single indium atom substituted into the molybdenum lattice 4.6 Å beneath the (100) face by RPBE on rescaled rev-vdW-DF2 geometries (remark: the same calculation in rev-vdW-DF2 missed its lab check on pure metals) => In-on-Mo defect formation energy E_f (chemical potentials: gas-phase InH3 − 3/2 H2 for In, elemental solid for Mo) -0.23 eV
Ru2Si [#62], silicon interstitial by PBEsol + dilute-defect thermodynamics (remark: not checked against measurements; a host atom left its site as it relaxed; may depend on the cell's size) => effective defect formation energy in the stoichiometric compound at low temperature 3.27 eV